| Compound | Symmetry | Case | Method | Remark | Result |
|---|---|---|---|---|---|
| Al2Te3 | Imm2, no. 44 | - | AM05 | doubtful | conduction-band effective mass 0.29 m₀ |
| delafossite AgAlO2 | R-3m | +1.5% uniaxial strain along [11-20], other dimensions held | HLE16 | doubtful | directionally averaged hole effective mass (harmonic mean) 1.865 m₀ |